HSE06 predicts that CaO3Pd (space group Cmcm) (temperature: 300) has a lattice thermal conductivity along c at 300 K by the Boltzmann equation in HSE06 of 20.81 W/(m K). HSE06 predicts that HgO18W6 (space group P6) (temperature: 300) has a lattice thermal conductivity in its best direction at 300 K by the Boltzmann equation in HSE06 of 8.83 W/(m K), a mean lattice thermal conductivity with one isotope of each element at 300 K by the Boltzmann equation in HSE06 of 5.05 W/(m K), a share of the heat-carrying phonons' scattering that is by four-phonon collisions at 300 K by the Boltzmann equation in HSE06 of 5.0 %, a free path beyond which half of the heat is carried at 300 K by the Boltzmann equation in HSE06 of 12.4 nm, a lattice thermal conductivity along a at 300 K by the Boltzmann equation in HSE06 of 3.12 W/(m K) and a lattice thermal conductivity along b at 300 K by the Boltzmann equation in HSE06 of 3.12 W/(m K). Boltzmann equation in the hybrid HSE06 predicts that MgMn2SSe2 (space group P3m1) (temperature: 300) has a mean width of the phonons, as a share of their frequency, at 300 K by the Boltzmann equation in HSE06 of 1.27 % and a share of the lattice thermal conductivity that is tunnelling between modes at 300 K by the Boltzmann equation in HSE06 of 1.98 %. r2SCAN+U gives CuMg4O5 (space group C2) a net magnetic moment of 0.00 μB per atom.